Se8S in C2
functional: HSE06 with spin-orbit coupling
HSE06 direct–fundamental gap difference including SOC: 0.20 eV
HSE06 energy gap without minus with spin-orbit interaction: 0.02 eV